DFT results

Task: estimate the ωB97M-V//ωB97X-D3(BJ) result for gaseous RuCpEt (name: (cyclopentadienyl)(ethyl)ruthenium).
Answer: Ru 4d component of the MO emptied upon vertical ionization 71 %, C 2p component of the MO emptied upon vertical ionization 24 % and rms radius of the hole orbital for vertical ionization 1.5 angstrom